Calculated properties

| compound | symmetry | case | functional | remark | result |
|---|---|---|---|---|---|
| rhombohedral W$_{2}$Rh$_{2}$C | R$\bar{3}$m, rhombohedral | - | PET-OMAD-S (machine-learned potential) | without LO-TO splitting | ω$_{max}$(Γ) 742 cm⁻¹ |
| hexagonal trisodium antimonide | P6$_{3}$/mmc, hexagonal | +3% uniaxial strain along [1-100] | PBEsol | without LO-TO splitting | ω$_{max}$(Γ) 203 cm⁻¹ |
| tetragonal InLiO | P4$_{2}$22, tetragonal | at 2 GPa | PBE | - | relative change in volume ΔV/V$_{0}$ -3.878 % |
| tetragonal K$_{2}$EuNb$_{2}$O$_{7}$ | I4/mmm, tetragonal | - | PBE+U | - | mean atomic volume 15 Å³ per atom |